First-principles data

Task: estimate the LDA result for BeTeO4 (I-4, No. 82).
Answer: volume 14.1 Å³ per atom

Q: What does PBE give for Al3In3P3Sb2As (Pmm2, No. 25)?
A: The volume is 26.7 Å³ per atom.